La₅Pd₂In (I4/mcm, No. 140); r2SCAN; density of states at the Fermi level 0.83 per eV per atom
LiBaRh₂As₂ (P3̄m1, No. 164); r2SCAN; density of states at the Fermi level 0.44 per eV per atom
LaPt₂Ag₂ (I4/mmm, No. 139); r2SCAN; density of states at the Fermi level 0.43 per eV per atom
MnTeSe4 (C2/m); r²SCAN+rVV10; density of states at the Fermi level 0.24 per eV per atom
Na₃Cr₂PaSe₆ (C2/m, No. 12); r2SCAN; density of states at the Fermi level 0.26 per eV per atom
Sc₄AsTe₃ (I4/mmm, No. 139); r2SCAN; density of states at the Fermi level 0.49 per eV per atom
YHfPt₄Ga₂ (P6̄m2, No. 187); r2SCAN; density of states at the Fermi level 0.43 per eV per atom
BaAlGe (P6₃/mmc, No. 194); r2SCAN; density of states at the Fermi level 0.46 per eV per atom
MnCoRuSn (F4̄3m, No. 216); r2SCAN; density of states at the Fermi level 0.31 per eV per atom
Ba₃YSe₄ (Cmmm, No. 65); r²SCAN+rVV10; density of states at the Fermi level 0.26 per eV per atom
HfPd₃Pt₄ (Immm, No. 71); r2SCAN; density of states at the Fermi level 0.60 per eV per atom
TaPt₉Sn₂ (P4/mmm, No. 123); r2SCAN; density of states at the Fermi level 0.29 per eV per atom
HfCr₅P₃ (P2₁/m, No. 11); r2SCAN; density of states at the Fermi level 0.60 per eV per atom
MgNiCu₂ (P4/mmm, No. 123); r2SCAN; density of states at the Fermi level 0.23 per eV per atom
Ba₂Pd₂Sn (C2/c, No. 15); r2SCAN; density of states at the Fermi level 0.65 per eV per atom
YFe₅P₃ (Pnma, No. 62); r2SCAN; density of states at the Fermi level 0.46 per eV per atom